Simulation summary

[HSE06 hybrid DFT] trigonal TiMnTe4 [P-3m1], tin atom occupying a titanium lattice site, 1 out of 4: largest spin moment on one atom = 4.050 μB
[r2SCAN meta-GGA] rhombohedral LiRhF6 [R-3], iron atom occupying a rhodium lattice site, 1 out of 4: largest spin moment on one atom = 2.482 μB
[HSE06 hybrid DFT] tetragonal GdBi2O4Cl [P4/mmm], tellurium atom occupying a chlorine lattice site, 1 out of 4 (remark: doubtful): largest spin moment on one atom = 6.841 μB
[HSE06 hybrid DFT] VMnAl2 [F-43m], (110) surface, 8.3 Å film (remark: doubtful): largest spin moment on one atom = 3.822 μB